Calculated properties

HSE06 hybrid DFT gives vacant O site near the boundary between non-crystalline La2O3 and non-crystalline HfO2 (at a depth of 1.5 Å in amorphous La2O3 from interface 2, with 1 Hf and 2 La nearest neighbors) (remark: one site in one model) a total spin magnetisation in charge state +1 of 1 μ_B, a shortest Hf-La distance across the vacancy in charge state +1 of 3.86 Å and a highest Hirshfeld atomic spin density, on Hf, q = +1 of 0.33 μ_B.
r²SCAN+rVV10 predicts that a 6-atom Nb cluster on CH3-terminated Si(111), with one CH3 per top-layer Si atom (most stable structure located, not reacted with the substrate) (remark: this method missed its lab check; may include a change of the surface itself; rests on an intact structure that is metastable against reacting with the surface) has a formation energy per atom with respect to bulk metal of 2.90 eV, a per-atom atomisation energy of the adsorbed cluster into gas-phase atoms, leaving the clean slab of 3.86 eV, an energy required to break up into separate 4- and 2-atom clusters on the surface of 5.96 eV and an energy required to break up into separate 3- and 3-atom clusters on the surface of 6.50 eV.
LAK on r²SCAN geometries gives an In atom (bonded to 6 O; 3.60 Å from the defect) at interstitial H (charge +1; as a hydroxyl; nearest metals In at 2.6 Å, In at 2.6 Å, In at 2.6 Å, In at 2.8 Å and In at 3.2 Å) in In-Ga-O in the amorphous phase (In:Ga at. ratio 3:1) (remark: such values missed their lab check, which had only other elements; a learned potential made the glass; includes a lasting rearrangement of the glass) a C_Q (e²qQ/h) of ¹¹⁵In of 237 MHz.
binary-encounter-Bethe (BEB) theory on G0W0 levels//ωB97X-D3(BJ) gives gaseous NO (name: nitric oxide) (remark: not checked against measurements) an electron-impact total ionization cross section (TICS) at 70 eV of 2.81 Å², an electron-impact total ionization cross section (TICS) at 100 eV of 2.94 Å², an electron-impact total ionization cross section (TICS) at 200 eV of 2.59 Å², an electron-impact total ionization cross section (TICS) at 500 eV of 1.65 Å² and an electron-impact total ionization cross section (TICS) at 1000 eV of 1.03 Å².